Calculated properties

## Ca₄MnS₅ [I4̄, No. 82]
HSE06, on the structure from r²SCAN+rVV10 results
high-frequency dielectric constant: 3.58